Compound & Space group & Functional & Work function [eV] \\
\hline
BaSc4Au3Sn(001) & #129 & r2SCAN meta-GGA & 1.68 \\